DFT results

[r2SCAN+rVV10] β-Si3N4(0001) with 6.0 NH2/nm² and 6.0 NH/nm², band of the N-H stretch of NH bonded to two Si (one mode per cell) at the reacting site after the step N-H* + MoCl5 → N-MoCl4* + HCl, computational cell 1.5 nm² in area (remark: such values missed their lab check in r2SCAN+rVV10; the product may have lower forms): harmonic vibrational wavenumber ν̃ = 3474 cm-1, Morse-corrected vibrational frequency = 3312 cm-1, harmonic wavenumber with deuterium substituted for hydrogen = 2539 cm-1
[B2GP-PLYP-D3(BJ)//ωB97X-D3(BJ)] the gas-phase dissociative electron attachment e⁻ + GeMe3(NHMe) → GeMe2(NHMe) + CH3⁻ (remark: not checked against measurements): thermodynamic threshold energy at 0 K = 3.31 eV
[ωB97M-V//r2SCAN+rVV10] amorphous SiO2 surface with an OH density of 4.1 nm⁻², reaction SiMe2(nBu)(NMe2) → SiC8H21N(H)* (in which the surface's O-H bond parts, with what it took from the surface in brackets; SiMe2(nBu)(NMe2) = butyl(dimethylamino)dimethylsilane), 1.45 nm² of surface per supercell (remark: not checked against measurements; one patch of a glass that a learned potential made; the slab has a lower form): reaction energy to the adsorbed products, relative to the separated reactants = -1.50 eV
[B3LYP-D4/C-PCM with no outer waters] [Ni(C4H4O4)(H2O)5] in aqueous solution, octahedral, triplet, ligand bound by 1 carboxyl O; ligand, in any protonation state: succinate: Ni–O(carboxyl) distance = 2.040 angstrom, shortest Ni–Ow bond distance = 2.089 angstrom, d_max(Ni–OH2) = 2.109 angstrom
[binary-encounter-Bethe (BEB) theory on Hartree-Fock orbitals with an ωB97M-V threshold] gaseous HfOF2, name: difluorooxohafnium (remark: not checked against measurements; Hartree-Fock's electronic state may differ from DFT's): peak total electron-impact ionisation cross-section = 7.32 Å², electron ionization (EI) cross-section peak energy = 102 eV
[r2SCAN+rVV10//rev-vdW-DF2] Co/Si-terminated CoSi(100): SiHOC(CH3)(CHC(CH3)(O))* -> SiOC(CH3)(CHC(CH3)(O))* + H* (remark: the same calculation in rev-vdW-DF2 missed its lab check; the slab's lower magnetic state isn't used): activation barrier relative to the adsorbed reactant = 0.51 eV
[DD-PBE0 on HSE06 geometries] 4H-silicon carbide, Zn_Si defect, 4H polytype, charge +1, spin 3/2, on the hexagonal site of Si, about C3v symmetry, nucleus: Si with 4 C at 1.87 to 1.89 Å, 1.87 Å from the atom with the most spin, mean of 3 alike (remark: the isotropic part lacks core polarization): isotropic hyperfine interaction with the ²⁹Si nucleus = 6.61 MHz, ²⁹Si anisotropic hyperfine parameter b (with A∥ = a + 2b) = -0.54 MHz
[CCSD(T)//PBE0-D3(BJ)] gas-phase reaction SnCl4 + HF → SnFCl3 + HCl (remark: not checked against measurements): reaction enthalpy at 298 K = 32.9 kJ/mol
[HSE06-D3(BJ)//r2SCAN+rVV10] chlorine-passivated germanium (001) surface with 2×1 periodicity, reaction SiH3(g) + Cl* → SiH3Cl(g) (abstraction by a radical) at a surface Ge atom, slab model with a 2.56 nm² lateral cell (remark: not checked against measurements; an electron probably moves on adsorption; its electronic state is in doubt; the surface has already gained unpaired spins): pre-reaction adsorption energy, negative when bound = -0.78 eV
[r2SCAN-D4//ωB97X-D3(BJ)] entrance-channel complex of the gas-phase MoO2Br2 + Si(OH)(OSiH3)3 → MoO(OSi(OSiH3)3)(OH)Br2 reaction, singlet; second reactant: a molecular model of a lone silanol; surface modeled: silica (remark: not checked against measurements): H(298 K) − ΣH(free reactants, 298 K) = -32.0 kJ/mol
[B2GP-PLYP-D3(BJ)//ωB97X-D3(BJ)] the gas-phase dissociative ionization e⁻ + GaMe(OSiH3) → Ga(OSiH3)⁺ + CH3 + 2 e⁻ (remark: not checked against measurements): thermodynamic threshold energy at 0 K = 10.34 eV
[transition-state theory on r2SCAN+rVV10] pristine (100) surface of TiN, reaction [C5H7O2]* + Mo(C6H6)2 → [C5H7O2]Mo(C6H6)* + C6H6 at a full inhibitor layer of acetylacetone (enol) (bound by Hacac → C5H7O2* + ½ H2; 3.4 per nm²), less one molecule per cell,, 1.78 nm² surface unit cell, gas-phase pressure of 10 Pa (remark: not checked against measurements; from a constrained structure, not a true saddle; the top may be a constrained point on the way into the layer; with estimated vibrations): log10(k_−1/s⁻¹) for the reverse step at 250 °C = 3.9